CaTl2PbBr6 in R3 by DFT (PBEsol) => mean electronic dielectric constant ε$_{∞}$ 4.223, long-wavelength index of refraction (isotropic average) 2.055, linear birefringence (e-ray index minus o-ray index) -0.047
LaNa$_{2}$SbTe$_{3}$S in Pm, monoclinic by DFT (PBEsol) => mean electronic dielectric constant ε$_{∞}$ 9.673, long-wavelength index of refraction (isotropic average) 3.110